Computed values

According to BEEF-vdW, neutral antisite cobalt on the iridium sublattice in rhombohedral Hf$_{4}$IrCo$_{3}$ in R-3m (32-atom simulation cell, with respect to the elemental phases) (remark: doubtful: it includes the strain energy of another functional's geometry) has a formation energy of 1.18 eV.
According to DFT-LDA, a neutral Mg-on-Li antisite (next to 4 Li and 4 Si) in Li2MgSi in F-43m (64-atom cell, from the pure elements) (remark: doubtful: it includes the strain energy of another functional's geometry) has a formation energy of 0.56 eV.